DFT results

Pm-3m YAg(110) on I4/mcm CoSn2(110) by r2SCAN+rVV10 → work of separation (WoS) 2.18 J/m2, minimum distance across the interface d_min 2.60 Å, work function difference (film minus the substrate) -1.13 eV
W-terminated W2B(001) covered by Na(110) by r2SCAN+rVV10 → interfacial cleavage energy 1.60 J/m2, interfacial work of adhesion (bounded above by 2γ of the metal) 0.53 J/m2, θ_c 0 degrees, interfacial spacing d 2.78 Å
film of I4/mmm In(101) on I41/amd ZrSiO4(100) by r2SCAN+rVV10 (remark: this method failed a lab check: work of separation) → work of separation (WoS) 0.54 J/m2
film of R-3m SnSb2Te4(0001) on Pbam Bi2Al4O9(010) by r2SCAN+rVV10 → work of separation (WoS) 0.17 J/m2, minimum distance across the interface d_min 3.43 Å, potential step due to the interface dipole 0.10 eV
film of Fm-3m Pt(100) on I-4 ZnGa2Te4(100) by r2SCAN+rVV10 (remark: this method failed a lab check: work of separation) → work of separation (WoS) 2.61 J/m2
film of I-42d ZnSnSb2(110) on F-43m YNiSb(110) by r2SCAN+rVV10 → work of separation (WoS) 1.84 J/m2, minimum distance across the interface d_min 2.62 Å, potential step due to the interface dipole 0.69 eV
Al3Sc(111) on BaO-ended BaZrO3(001) (cubic perovskite structure) by r2SCAN+rVV10 (remark: this method failed its lab check) → interfacial cleavage energy 0.84 J/m2, interfacial work of adhesion (bounded above by 2γ of the metal) 0.84 J/m2, θ_c 116 degrees
CuZn(110) on CoSi2(111) (fluorite structure) by r2SCAN+rVV10 → interfacial cleavage energy 2.81 J/m2, interfacial work of adhesion (bounded above by 2γ of the metal) 2.81 J/m2, θ_c 42 degrees, interfacial spacing d 1.87 Å
P-4m2 CdZnTe2(100) [zincblende (110)] on P-4m2 Si3Ge(112) [diamond structure (110)] by r2SCAN+rVV10 → work of separation (WoS) 1.22 J/m2, minimum distance across the interface d_min 2.35 Å, potential step due to the interface dipole -0.52 eV
I4/mmm HfH2(112) on Fm-3m SrPo(100) by r2SCAN+rVV10 (remark: this method failed a lab check: work of separation) → work of separation (WoS) 1.28 J/m2
film of Pmmn Cu3Ge(100) on P21/c LaVO4(011) by r2SCAN+rVV10 (remark: this method failed a lab check: work of separation) → work of separation (WoS) 0.45 J/m2
film of I41/amd Sn(110) on I-4 Ni3P(110) by r2SCAN+rVV10 → work of separation (WoS) 2.06 J/m2, minimum distance across the interface d_min 2.50 Å, work function difference (film minus the substrate) -0.33 eV
Pnnm InS(100) on Pnma GdScO3(100) by r2SCAN+rVV10 → work of separation (WoS) 0.64 J/m2, minimum distance across the interface d_min 2.12 Å, potential step due to the interface dipole 1.15 eV
F-43m CuCl(110) on Fm-3m MgO(100) by r2SCAN+rVV10 → work of separation (WoS) 0.25 J/m2, minimum distance across the interface d_min 2.91 Å, potential step due to the interface dipole 0.01 eV
film of Fm-3m TaC(100) on F-43m ErAuSn(100) by r2SCAN+rVV10 (remark: this method failed a lab check: work of separation) → work of separation (WoS) 1.41 J/m2
film of Fm-3m Xe(111) on R-3m YOF(0001) by r2SCAN+rVV10 → work of separation (WoS) 0.16 J/m2, minimum distance across the interface d_min 3.33 Å, potential step due to the interface dipole -0.07 eV